Computed values

## Sc6WN8 [Fm-3m], interstitial He
r2SCAN meta-GGA results
binding energy Eb of one inserted He atom: -0.60 eV
lattice volume expansion due to a single helium interstitial: 2.4 Å³
M_tot(host cell + one He atom) − M_tot(host cell): 0.00 μ_B